Crystal; Symmetry; System; Functional; Remark; Result
CoMn2Ni; P-6m2; keeping the CoNiPt2 lattice; HSE; -; theoretical bandgap energy 0.00 eV
Ta2SnS6; P-1; -; rVV10; -; "density of states within about 0.4 eV of the Fermi energy 0.213 states/eV per atom; ΔE relative to the C2/m configuration 21.01 meV atom⁻¹"
GeNb2Si2TaTi3; Ima2; -; HSE; -; theoretical bandgap energy 0.00 eV
LuFeSi; Pnma; -; GGA-PBEsol; -; θD^el 357.4 K
ditantalum pentoxide (Ta2O5); C2/m; uniaxial strain ∥ [100]: +2.4%, transverse dimensions constant; r²SCAN; -; "strain energy Es 5.222 meV atom⁻¹; uniaxial stress σ (positive in tension) 4.262 GPa"
ordered Ti2InSn2.5Ge0.5; Cm; -; PET-OMat-S (machine-learned potential); without LO-TO splitting; highest phonon wavenumber at q = 0 (without LO–TO splitting) 215 cm⁻¹
CaLa2Mg3Pt4; C222; -; GGA-PBEsol; -; density of states within about 0.2 eV of the Fermi energy 0.513 states/eV per atom
ordered RbTe0.5Se0.5S2; P1; uniaxial strain ∥ [001]: +2.4%, transverse dimensions constant; GGA-PBEsol; -; conduction-band effective mass 0.81 m_e